Compound; Symmetry; System; Functional; Calculated band gap [eV]; observed
CaZrO3(11-20) surface; P3m1; 5.3 Å slab; GGA-PBE; 3.81; -
CoSi2; -; (111) thin film, ≈12-Å-thick layer; r²SCAN; 0.00; -
zinc blende SiGe; -; -; vdW-DF-cx; 0.58; Si0.5Ge0.5 (alloy, amorphous): optical gap 1.43 eV (film, hydrogenated a-Si,Ge:H, about 50 at.% Ge, magnetron sputtered, Tauc plot)
PdNi2; C2/c; -; vdW-DF; 0.00; -